First-principles data

DFT-PBEsol run on TaSiC2 (space group P3m1, no. 156), uniaxial [0001] strain of -3.6%, laterally clamped finished: density of states within about 0.2 eV of the Fermi level = 0.236 states/eV per atom, energy relative to the unstrained cell = 20.96 meV/atom, uniaxial stress, positive in tension = -15.51 GPa
PW91 run on LaRhSi3 (lanthanum rhodium silicide) (space group I4mm, no. 107) finished: density of states within about 0.2 eV of the Fermi level = 0.363 states/eV per atom
DFT-PBE run on CrFe3 (space group P4/mmm) (remark: doubtful) finished: density of states within about 0.2 eV of the Fermi level = 1.201 states/eV per atom, mean Fermi velocity = 2.197 10⁵ m/s, spin polarisation near the Fermi level = -30.34 %, largest spin moment on one atom = 2.317 μB
WC run on SnZrS2Te2, sheet, -0.75% biaxial strain in its plane finished: density of states within about 0.2 eV of the Fermi level = 0.264 states/eV per atom, energy relative to the unstrained cell = 1.192 meV/atom, mean in-plane stress, positive in tension = -0.560 N/m
SCAN run on Ba2NbSnO6 (barium niobium tin oxide) (space group P4/mmm, no. 123) (remark: doubtful) finished: density of states within about 0.2 eV of the Fermi level = 0.155 states/eV per atom
DFT (LDA) run on VTi2S2Se4 (space group P3m1, no. 156), uniaxial strain ε = +1.5% along [1-100] finished: density of states within about 0.2 eV of the Fermi level = 0.445 states/eV per atom, spin polarisation near the Fermi level = 8.54 %, largest spin moment on one atom = 0.796 μB
r²SCAN+rVV10 run on CuScAsCl (space group R3m) finished: density of states within about 0.2 eV of the Fermi level = 0.852 states/eV per atom, mean Fermi velocity = 2.636 10⁵ m/s
DFT-PBEsol run on MnVO4 (manganese vanadium oxide) (space group Cmmm, no. 65) finished: density of states within about 0.2 eV of the Fermi level = 0.482 states/eV per atom, spin polarisation near the Fermi level = -36.15 %, largest spin moment on one atom = 2.357 μB
DFT-r2SCAN run on Ti2CN (space group Pmm2, no. 25), uniaxial strain ε = +1.6% along [010] finished: density of states within about 0.2 eV of the Fermi level = 0.633 states/eV per atom, mean Fermi velocity = 2.497 10⁵ m/s, energy relative to the unstrained cell = 3.196 meV/atom, uniaxial stress, positive in tension = 6.382 GPa
DFT-PBEsol run on AgNbP2 (silver niobium phosphide) (space group R-3m, no. 166) finished: density of states within about 0.2 eV of the Fermi level = 0.372 states/eV per atom, mean Fermi velocity = 3.529 10⁵ m/s
DFT-r2SCAN run on GeSb2Te4 (space group R-3m), -0.5% biaxial strain in the (0001) plane (remark: doubtful) finished: density of states within about 0.2 eV of the Fermi level = 0.309 states/eV per atom
revTPSS run on Hg5STe4 (space group I4/mmm, no. 139) finished: density of states within about 0.2 eV of the Fermi level = 0.573 states/eV per atom